Calculated properties

| Compound | Space group | Method | ΔHf [eV/atom] |
|---|---|---|---|
| potassium gold bromide K3Au3Br8 | C2/c | r²SCAN+rVV10 | -1.0 |